NbSSe [P-6m2], biaxially strained by +1.5% in the (0001) plane, cell otherwise fixed by GFN1-xTB (tight binding) → calculated band gap 0.00 eV
2H-AlN, biaxially strained by +1.5% in the (0001) plane, cell otherwise fixed by WC → calculated band gap 3.66 eV; vs measured: unstrained AlN (hexagonal, P63mc): band gap = 6.28 eV (0 K)
Hf2Nb2CN3 [Pm], (001) biaxial strain, ε = -0.75% by r²SCAN → calculated band gap 0.00 eV
TaNbO5 [I4mm] by HSE06@PBE → calculated band gap 3.17 eV
ordered In0.25Al0.75N [P3m1] by GW (G0W0@PBE) → calculated band gap 2.40 eV
TiCoCuPt [P4mm] by GGA-PBEsol → calculated band gap 0.00 eV
B2AsSb [P-4m2], (001) biaxial strain, ε = +2% by LDA → calculated band gap 0.54 eV
Au2In3 [C2/m], under 0.5 GPa pressure by GGA-PBEsol → calculated band gap 0.00 eV